Holes in Ag5(PO4)Te [P4/nmm, #129] was studied in HSE06+SOC, where its Seebeck coefficient at 300 K (doping 1e+18 per cm³) equals 547 μV/K, its Seebeck coefficient at 300 K (doping 1e+19 per cm³) equals 350 μV/K, its Seebeck coefficient at 300 K (doping 1e+20 per cm³) equals 168 μV/K and its Seebeck coefficient at 300 K (doping 1e+21 per cm³) equals 67 μV/K.
Within r2SCAN+U, Ba2Ni2ClF7 [P21/m] (at 300 K) is found to have a lattice thermal conductivity (a) of 1.3 W/(m K), a lattice thermal conductivity (b) of 2.1 W/(m K) and a lattice thermal conductivity (c) of 1.5 W/(m K).
Within DFT (r2SCAN), CeAgGe [P63mc, #186] (absolute temperature 300 K) is found to have a lattice thermal conductivity within one 100 nm grain (a) of 2.0 W/(m K), a lattice thermal conductivity within one 100 nm grain (b) of 2.0 W/(m K) and a lattice thermal conductivity within one 100 nm grain (c) of 1.9 W/(m K).
Within DFT (r2SCAN), AgAuZn2 [Fm-3m, #225] is found to have a resistivity rise at 300 K of 0.34 % per K, a resistivity at 77 K of 1.5 μΩ cm, a resistivity of 8nm wire along best of three axes at 300 K of 17 μΩ cm, a current weighted mean free path at 300 K of 14 nm, a Drude lifetime at 300 K of 8.6 fs and an electronic thermal conductivity by Wiedemann Franz at 300 K of 110 W/(m K).
Ba2Ag2NpS5 [C2/m, #12] (absolute temperature 300 K) was studied in r2SCAN+rVV10, where its median speed (heat carriers along the worst direction) equals 1.3 km/s and its median lifetime (heat carriers along the worst direction) equals 22 ps.
Ba3OTe2 [Pnma, #62] was studied in r2SCAN+rVV10, where its mean on site force constant (Ba) equals 74 N/m, its mean on site force constant (O) equals 75 N/m and its mean on site force constant (Te) equals 56 N/m.
Within r2SCAN+U, NiHfF6 [R-3, #148] is found to have a rms displacement along one axis at 298 K (Ni) of 0.083 Å, a rms displacement along one axis at 298 K (Hf) of 0.080 Å and a rms displacement along one axis at 298 K (F) of 0.122 Å.
Within r2SCAN+SOC, holes in BeGeAsP [Cc, #9] (remark: The undoped crystal's own electrons and holes change the coefficient by 10 μV/K or more up to 10¹⁸ per cm³ at 900 K, and the second set's often at heavier doping and lower temperature too. Those values hang on the gap, and on giving electrons and holes the same relaxation time. r2SCAN usually makes a gap too narrow. HSE06 gives these bands a gap of 1.33 eV) is found to have a Seebeck coefficient at 600 K (doping 1e+18 per cm³) of 548 μV/K, a Seebeck coefficient at 600 K (doping 1e+19 per cm³) of 355 μV/K, a Seebeck coefficient at 600 K (doping 1e+20 per cm³) of 188 μV/K and a Seebeck coefficient at 600 K (doping 1e+21 per cm³) of 72 μV/K.
Ba3Al2S6 [C2/c] was studied in r2SCAN+rVV10, where its vibrational free energy (50 K) equals 37 meV/atom, its vibrational free energy (100 K) equals 33 meV/atom, its vibrational free energy (200 K) equals 14 meV/atom, its vibrational free energy (298 K) equals -15 meV/atom, its vibrational free energy (600 K) equals -144 meV/atom and its vibrational free energy (1000 K) equals -375 meV/atom.
Within HSE06+SOC, conduction-band electrons in YCuPb [P63mc, #186] is found to have a highest power factor over relaxation time (300 K) of 2.0 ×10¹⁰ W/(m K² s), a highest power factor over relaxation time (600 K) of 7.8 ×10¹⁰ W/(m K² s) and a highest power factor over relaxation time (900 K) of 15 ×10¹⁰ W/(m K² s).
Zn5Te4S [Imm2] (at 300 K) was studied in r2SCAN+rVV10, where its median free path (heat carriers) equals 190 nm, its median speed (heat carriers) equals 1.9 km/s and its median lifetime (heat carriers) equals 89 ps.
cobalt hydroxybromide (Co2(OH)3Br) [C2/m, #12] was studied in r2SCAN+U and HSE06, where its electronic permittivity equals 3.25, its ionic permittivity equals 2.68, its refractive index equals 1.80, its birefringence equals 0.041, its reflectance below the gap equals 0.082 and its electronic polarisability equals 10.6 Å³ per formula unit.
Within PBEsol+SOC, Y3Mg3Pt2Cu [P-62m] is found to have a superconducting temperature at other mu star (0.10) of 0.69 K and a superconducting temperature at other mu star (0.16) of 0.12 K.
Ca4In2N [I41/amd, #141] was studied in DFT (r2SCAN), where its phonon energy below which half of the resistivity at 77 K lies equals 10 meV.
Within DFT (r2SCAN), dicobalt nitride (Co2N) [Pnnm, #58] is found to have a vibrational free energy (50 K) of 55 meV/atom, a vibrational free energy (100 K) of 53 meV/atom, a vibrational free energy (200 K) of 42 meV/atom, a vibrational free energy (298 K) of 22 meV/atom, a vibrational free energy (600 K) of -76 meV/atom and a vibrational free energy (1000 K) of -263 meV/atom.
Sr2MoO5 [P1, #1] was studied in DFT (r2SCAN) (remark: signs depend on the cell's orientation), where its piezoelectric strain coefficient (d31) equals 0.0 pC/N, its piezoelectric strain coefficient (d32) equals 0.0 pC/N, its piezoelectric strain coefficient (d33) equals 0.0 pC/N, its piezoelectric strain coefficient (d34) equals 0.1 pC/N, its piezoelectric strain coefficient (d35) equals 0.4 pC/N and its piezoelectric strain coefficient (d36) equals 0.6 pC/N.
Within r2SCAN+rVV10, BaYAuTe3 [P21/m, #11] is found to have a mean phonon frequency (Ba) of 83 cm-1, a mean phonon frequency (Y) of 129 cm-1, a mean phonon frequency (Au) of 41 cm-1 and a mean phonon frequency (Te) of 99 cm-1.
Within hybrid DFT (HSE06), BiCo2BP2O10 [P21/m, #11] is found to have an electronic permittivity of 3.41, a refractive index of 1.85, a birefringence of 0.052, a reflectance below the gap of 0.088 and an electronic polarisability of 18.6 Å³ per formula unit.
Within HSE06+SOC, conduction-band electrons in Ca2BiScO6 [P21/c, #14] is found to have a highest power factor over relaxation time (with a coefficient of at least 100 microvolt per K, 300 K) of 6.3 ×10¹⁰ W/(m K² s).
Within r2SCAN+SOC, Ba5Bi2O2 [C2/m, #12] (remark: The undoped crystal's own electrons and holes change the coefficient by 10 μV/K or more up to 10¹⁹ per cm³ at 900 K, and the second set's often at heavier doping and lower temperature too. Those values hang on the gap, and on giving electrons and holes the same relaxation time. r2SCAN usually makes a gap too narrow. HSE06 gives these bands a gap of 1.11 eV) is found to have a undoped conductivity over relaxation time (best conducting, 600 K) of 0.0012 ×10¹⁸ per Ω m s, a undoped conductivity over relaxation time (best conducting, 900 K) of 0.041 ×10¹⁸ per Ω m s, a undoped conductivity over relaxation time (second, 600 K) of 0.00082 ×10¹⁸ per Ω m s, a undoped conductivity over relaxation time (second, 900 K) of 0.034 ×10¹⁸ per Ω m s, a undoped conductivity over relaxation time (third, 600 K) of 0.00031 ×10¹⁸ per Ω m s and a undoped conductivity over relaxation time (third, 900 K) of 0.013 ×10¹⁸ per Ω m s.
Within r2SCAN and r2SCAN+rVV10, NbS4 [C2/c] is found to have a static dielectric constant of 7.5.
Within r2SCAN+U and HSE06, orthorhombic erbium chromite is found to have a strongest infrared line of 481 cm-1, a strongest infrared line's intensity of 608 km/mol, a total infrared intensity of 4287 km/mol and a highest polar longitudinal frequency of 734 cm-1.
CdAl4As4Se [R3m] (at 600 K) was studied in DFT (r2SCAN), where its median free path (heat carriers) equals 34 nm, its median speed (heat carriers) equals 2.4 km/s and its median lifetime (heat carriers) equals 15 ps.
ordered GaAs0.75P0.25 [P-43m, #215] was studied in DFT (r2SCAN), where its formation energy equals -0.47 eV/atom.